First-principles data

With rev-vdW-DF2, we obtain for the reaction Ni(Me-amd)* + H* → Ni* + HMe-amd* on Ni/Si-terminated NiSi(111) (HMe-amd: N,N'-dimethylacetamidine, Me-amd: N,N'-dimethylacetamidinate) (remark: the saddle is only one stage's, and another may be higher; DFT didn't follow the whole path) a Ni-N distance in the transition state (breaking bond) of 1.98 Å, a N-H distance in the transition state (forming bond) of 1.39 Å, a magnitude of the transition state's imaginary frequency (rigid slab) of 1084 cm-1, a net Bader charge on the adsorbate in the transition state of -0.60 e and a zero-point correction to the forward barrier of -0.04 eV.
Calculations on the reaction Ni(tmeda)Cl* → NiCl* + tmeda* on Al/Ni-terminated NiAl(110) (tmeda: tetramethylethylenediamine) with rev-vdW-DF2 yield a Ni-N distance in the transition state (breaking bond) of 2.96 Å, a magnitude of the transition state's imaginary frequency (rigid slab) of 45 cm-1, a net Bader charge on the adsorbate in the transition state of -1.21 e and a zero-point correction to the forward barrier of -0.04 eV.
With rev-vdW-DF2, we obtain for the reaction Ni(iPr-amd)* → Ni* + iPr-amd* on Si-terminated NiSi2(111) (iPr-amd: N,N'-diisopropylacetamidinate) (remark: the surface itself rearranges; the barrier may be too low, as DFT didn't follow the whole path) a Ni-N distance in the transition state (breaking bond) of 2.99 Å, a magnitude of the transition state's imaginary frequency (rigid slab) of 12 cm-1, a net Bader charge on the adsorbate in the transition state of -1.06 e and a zero-point correction to the forward barrier of -0.05 eV.